gaseous C2HF, name: fluoroacetylene
functional: r2SCAN-D4//ωB97X-D3(BJ)
adiabatic ionization energy: 10.84 eV

a-TiO2 with a surface OH coverage of 4.1 per nm², reaction O-H* + MoO2Br2 → O-MoO2Br* + HBr, 1.46 nm² periodic slab, gas held at 10 Pa
functional: transition-state theory on optB88-vdW//r2SCAN+rVV10
remark: not checked against measurements; one patch of a glass that a learned potential made
k_B T² d ln k_des/dT for the gaseous product at 250 °C: 0.41 eV
log10(k_des/s⁻¹) of the gaseous product at 250 °C: 11.2